PtGe3P2 (#1) was studied in r2SCAN meta-GGA, where its mean electron mass equals 0.22 electron masses.
Within r2SCAN+rVV10, NaHgIF2 (P21/m) is found to have a mean electron mass of 0.44 electron masses.
Na2Pb3S4 (C2/m) was studied in r2SCAN+rVV10, where its mean electron mass equals 0.49 electron masses.
Within r2SCAN+rVV10, Tl6TaVS8 (P-43m) is found to have a mean electron mass of 2.10 electron masses.
Cs2Sr2SbP (#99) was studied in r2SCAN+rVV10, where its mean electron mass equals 0.29 electron masses.
KLaPuBr6 (P-31c) was studied in r2SCAN+rVV10, where its mean electron mass equals 30.00 electron masses.
KAgMnBr6 (#149) was studied in r2SCAN+U+rVV10, where its mean electron mass equals 4.70 electron masses.
LiCrSi2O6 pyroxene (#15) was studied in r2SCAN+U, where its mean electron mass equals 5.80 electron masses.
Within r2SCAN+rVV10, FrPd2S3 (#166) is found to have a mean electron mass of 0.53 electron masses.
Within r2SCAN+rVV10, HgGeSe (Pmn21) is found to have a mean electron mass of 0.24 electron masses.
Within r2SCAN+rVV10, Ba5Sb2OS (P4/mmm) is found to have a mean electron mass of 0.30 electron masses.
Within r2SCAN+rVV10, KLa2CuSe4 (#63) is found to have a mean electron mass of 0.75 electron masses.